Computed values

At the r²SCAN+U level, vanadium(III) bromide (VBr₃) (P1̄) shows a calculated density of 4.10 g/cm^3 and an E_hull (compound itself excluded from the hull) of -58 meV/atom. In experiments on VBr3 (R-3), the density is 4.2 g/cm³ (293 K, pyknometry).

At the DFT (r2SCAN) level, KFeP (P6₃/mmc) shows an average volume per atom of 24.4 A^3/atom.

At the DFT (r2SCAN) level, ThTaN₃ (Pnma) shows a calculated minimum vertical gap between the valence and conduction bands of 0.96 eV.

According to DFT-PBE, U₂BC (Cmcm) has a maximum atomic magnetic moment μ_max of 0.66 μ_B, a μ0M of 0.00 T, an absolute DOS spin polarization at EF of 0.0 % and a lowest energy among non-FM spin configurations, referenced to FM of -2 meV per magnetic atom.

According to r²SCAN+rVV10, LuZnPSe (P6₃mc) has a calculated electronic band gap of 1.11 eV.

At the DFT (r2SCAN) level, Sr₂CuRuO₆ (I4/m) shows a calculated density of 6.08 g/cm^3, an atomization energy per atom of 4.98 eV per atom and a Fermi-level density of states of 0.32 per eV per atom.

At the r²SCAN+rVV10 level, CsTlF4 (P4/mmm) shows an E_f of -2.39 eV per atom.

At the DFT (r2SCAN) level, Nb₉Cu (R3̄m) shows a calculated electronic band gap of 0.00 eV.

According to DFT (r2SCAN), MnNbO₄ (P4̄2₁m) has a maximum atomic magnetic moment μ_max of 3.31 μ_B, a μ0M of 0.00 T and a lowest energy among non-FM spin configurations, referenced to FM of -1.6 meV per magnetic atom.

According to r²SCAN+rVV10, CaFeSbBr₇ (P1̄) (remark: the magnetic order is undecided) has a net magnetization of 0.40 μ_B/atom.

According to DFT (r2SCAN), KNaO₂ (I4₁22) has an average volume per atom of 18.6 A^3/atom.

At the r²SCAN+rVV10 level, LuAl₃Se₆ (P3̄1c) shows an average volume per atom of 33.8 A^3/atom.

According to DFT (r2SCAN), CaEuNH (R3m) has a net magnetization of 1.75 μ_B/atom.

According to DFT (r2SCAN), LiZr₅Ga₃ (P6₃/mcm) has a net magnetization of 0.00 μ_B/atom.

According to r²SCAN+U, Li₃Co₂O₅ (C2) has an E_f of -1.66 eV per atom.

According to DD-r²SCANH with spin-orbit coupling, YGeNbO₆ (P312) has a DD-r²SCANH Eg(min. direct) − Eg(fundamental) of 0.17 eV.

According to AFQMC on cohesion (with the RPA's size correction), orthorhombic BeSiN2 (Pna21) has a cohesive energy from auxiliary-field quantum Monte Carlo of 5.92 eV per atom and a fraction of the cohesive energy due to electron correlation of 33 %.

At the r²SCAN fit to orders level, BaMn2N2 (I4/mmm) (transition: Néel) shows a T_N^MF (total-energy mapping) of 3213 K, a θCW (fit to energies of magnetic configurations) of -3991 K, a magnon bandwidth W from a fit to the energies of magnetic configurations of 552 meV and a magnon velocity from energy mapping of 124.3 km s⁻¹.

At the hybrid DFT (HSE06) level, AgPb₂Au₃S₄ (P1̄) shows a calculated minimum vertical gap between the valence and conduction bands of 1.79 eV.

At the r²SCAN+U+rVV10 level, Na₂Mn₃I₈ (R3̄m) shows a calculated minimum vertical gap between the valence and conduction bands of 3.11 eV.

According to r²SCAN+U, Cs₂NaFeF₆ (P3̄m1) has a calculated density of 3.96 g/cm^3 and an E_hull (compound itself excluded from the hull) of 50 meV/atom.

According to DFT (r2SCAN), Cs₂NiCl₅ (P4/mmm) has an average volume per atom of 32.5 A^3/atom.

At the DFT (r2SCAN) level, SrZn (Cmcm) shows an average volume per atom of 31.3 A^3/atom.

According to DFT (r2SCAN), Ca₂AlCl₇ (C2) has an E_hull (compound itself excluded from the hull) of 30 meV/atom.